compound  symmetry  system  theory  remark  ω_max(Γ) [cm^-1]
Nb2ZnC  P63/mmc  +2% biaxial strain in the (10-10) plane, other dimensions held  r2SCAN  without LO-TO splitting  637
intermetallic TiZrCrRu  P4mm  -  MACE-MPA-0 (machine-learned potential)  without LO-TO splitting  249
lithium tin arsenide (LiSnAs)  R-3m  -3% biaxial strain in the (10-10) plane, other dimensions held  SOGGA  without LO-TO splitting  376
LuScGe2  Amm2  -  MACE-MPA-0 (machine-learned potential)  without LO-TO splitting  226
intermetallic Cs2SrMgBi2  P-4m2  -  PBEsol  without LO-TO splitting  176
gadolinium scandium oxide (Gd3ScO)  Pm-3m  at 6 GPa  r2SCAN  not the ground state; without LO-TO splitting  341
intermetallic Rh4AgLi  Pmmm  +1.2% shear strain between [010] and [001]  MACE-MPA-0 (machine-learned potential)  without LO-TO splitting  437
MoNbSe3Te  P3m1  -  rev-vdW-DF2  without LO-TO splitting  297
sodium lanthanum mercury bromide (NaLaHgBr6)  P312  at 1 GPa  HSE06  without LO-TO splitting  165
Ba2CoAuN  P4/mmm  -  PBEsol  without LO-TO splitting  806
V2In  I4/mmm  -  r2SCAN  without LO-TO splitting  304
ScInGa2N4  P3m1  -  r2SCAN  without LO-TO splitting  694
GaIn4N5  I-4m2  on the lattice of ScIn4N5  HSE06  without LO-TO splitting  598
ScGaAlN3  I4mm  -  PBEsol  without LO-TO splitting  711
TaO  R-3m  at 4 GPa  MACE-MPA-0 (machine-learned potential)  without LO-TO splitting  349
copper(I) tetracyanoborate (CuBC4N4)  P-43m  -1.5% uniaxial strain along [001]  r2SCAN+D4  without LO-TO splitting  2330
zinc blende magnesium selenide  -  -  r2SCAN  without LO-TO splitting  274
intermetallic BaSr3Zn2  P4mm  -  SevenNet-0 (machine-learned potential)  without LO-TO splitting  98
yttrium silver lead sulfide (YAgPb2S4)  P2/m  -  LDA  without LO-TO splitting  289
Sr3VBiO8  R3m  -  PBEsol  without LO-TO splitting  838
barium lead nitride (BaPb2N2)  P-3m1  -  PBEsol  without LO-TO splitting  457
SnKFI2  P2_1/m  +1.5% biaxial strain in the (001) plane  SevenNet-l3i5+D3(BJ) (machine-learned potential)  doubtful: it relaxed to a cell whose proportions differ from the given one's by over 8%; without LO-TO splitting  327
intermetallic MoFe2Ni  P4/mmm  at 2.5 GPa  r2SCAN  doubtful; without LO-TO splitting  280
B20 PtAl  P213  +0.8% biaxial strain in the (111) plane  r2SCAN  without LO-TO splitting  339
intermetallic InSn3  I4/mmm  -  PBEsol  without LO-TO splitting  110
intermetallic ScPt2Zn  I4/mmm  -1.5% uniaxial strain along [100]  MACE-MPA-0 (machine-learned potential)  without LO-TO splitting  251
barium hexafluorosilicate (BaSiF6)  R-3m  -  PET-MAD-S 1.6 (machine-learned potential)  without LO-TO splitting  704
θ-tantalum nitride  P-6m2  +1.5% biaxial strain in the (10-10) plane, other dimensions held  r2SCAN  without LO-TO splitting  510
mercury zinc selenide (Hg3Zn2Se5)  R3m  -  optPBE-vdW  without LO-TO splitting  208
lutetium indium niobium oxide (LuInNb2O8)  Cm  -  r2SCAN  without LO-TO splitting  879
Ga2Na2O2SSe  Pm  +1% biaxial strain in the (001) plane  r2SCAN  without LO-TO splitting  702
intermetallic ZrRhNiCu  Pmmm  +3% uniaxial strain along [001]  PBEsol  without LO-TO splitting  231